First-principles data

r²SCAN+rVV10 with HSE06 band edges predicts that a substitutional As impurity at the Ge site in antiperovskite GeOSr₃ (space group Pnma) (in the growth that favours it most) (remark: further charges may be stable) has a formation energy with Fermi level at valence band top (charge +1) of -0.17 eV.
r²SCAN with HSE06 band edges predicts that Pb on Bi's site in Ba2BiSbO6 (space group R-3) (in the growth that favours it most) has a formation energy with Fermi level at valence band top (charge +1) of -0.96 eV, a formation energy with Fermi level at valence band top (charge 0) of 0.13 eV and a formation energy with Fermi level at valence band top (charge -1) of 1.00 eV.
r²SCAN with HSE06 band edges predicts that a substitutional Sb impurity at the Pb site in α-O₂Pb (space group Pbcn) (in equilibrium with the phases into which the crystal would decompose) (remark: further charges may be stable; Its formation energy is below zero at every Fermi level, so either the crystal takes up this defect in bulk, or a competing phase that would limit it isn't listed) has a formation energy with Fermi level at valence band top (charge +1) of -1.50 eV.
r²SCAN+rVV10 with HSE06 band edges gives a substitutional Ag impurity at the Hg site in HHgNO₄ (space group P2₁/c) (in equilibrium with the phases into which the crystal would decompose) a formation energy with Fermi level at valence band top (charge +1) of -0.30 eV and a formation energy with Fermi level at valence band top (charge 0) of 0.59 eV.
r²SCAN with HSE06 band edges gives a substitutional Gd impurity at the La site in Ba₂LaO₆Ta (space group C2/m) (in the growth that favours it most) (remark: further charges may be stable) a formation energy with Fermi level at valence band top (charge 0) of 0.15 eV.
r²SCAN+rVV10 with HSE06 band edges predicts that a substitutional F impurity at the O site in C₆H₆AgNO₃S (space group P2₁/c) (site 4e at 0.11 0.5 0.76, in equilibrium with the phases into which the crystal would decompose) has a formation energy with Fermi level at valence band top (charge +1) of 0.41 eV.
r²SCAN with HSE06 band edges predicts that Al on Hf's site in HfZrO4 (space group P-4m2) (in the growth that favours it most) (remark: further charges may be stable) has a formation energy with Fermi level at valence band top (charge 0) of 2.46 eV and a formation energy with Fermi level at valence band top (charge -1) of 3.24 eV.
r²SCAN with HSE06 band edges predicts that a substitutional Ti impurity at the Al site in sillimanite (Al₂O₅Si) (site 4c at 0.15 0.25 0.36, in the growth that favours it most) has a formation energy with Fermi level at valence band top (charge 0) of 1.16 eV.
r²SCAN+rVV10 with HSE06 band edges predicts that a substitutional Gd impurity at the La site in La₂MgTe₅Zn (space group Cmc2₁) (site 4a at 0 0.13 0.38, in the growth that favours it most) has a formation energy with Fermi level at valence band top (charge 0) of 0.22 eV.
r²SCAN+rVV10 with HSE06 band edges predicts that F on O's site in C8H12Br2O4 (space group P21/c) (site 4e at 0.45 0.14 0.26, in equilibrium with the phases into which the crystal would decompose) has a formation energy with Fermi level at valence band top (charge +1) of -0.76 eV.
r²SCAN with HSE06 band edges predicts that a substitutional Cl impurity at the O site in As₂Ba₃O₈ (space group R3̄m) (site 6c at 0 0 0.33, in the growth that favours it most) (remark: further charges may be stable) has a formation energy with Fermi level at valence band top (charge +1) of -1.00 eV.
r²SCAN with HSE06 band edges gives an Al-on-In antisite defect in AlIn₃O₆ (space group R3̄) (in the growth that favours it most) a formation energy with Fermi level at valence band top (charge +1) of 0.22 eV and a formation energy with Fermi level at valence band top (charge 0) of 0.97 eV.
r²SCAN with HSE06 band edges predicts that a substitutional Li impurity at the Mg site in LaMgO₆SrTa (space group Pc) (in the growth that favours it most) (remark: further charges may be stable) has a formation energy with Fermi level at valence band top (charge +2) of -0.24 eV.
r²SCAN with HSE06 band edges predicts that a substitutional Nb impurity at the Si site in O₂₅P₆Si₅ (space group R3̄) (site 6c at 0 0 0.18, in the growth that favours it most) has a formation energy with Fermi level at valence band top (charge +1) of -2.56 eV, a formation energy with Fermi level at valence band top (charge 0) of 1.65 eV, a formation energy with Fermi level at valence band top (charge -1) of 7.42 eV and a formation energy with Fermi level at valence band top (charge -2) of 13.36 eV.
r²SCAN with HSE06 band edges gives interstitial N in BaSiN2 (space group Cmce) (in the growth that favours it most) a formation energy with Fermi level at valence band top (charge +1) of 2.67 eV.
r²SCAN with HSE06 band edges predicts that a substitutional La impurity at the Ba site in BaF₆Sn (space group R3̄) (in the growth that favours it most) has a formation energy with Fermi level at valence band top (charge +1) of -4.53 eV and a formation energy with Fermi level at valence band top (charge -1) of 8.31 eV.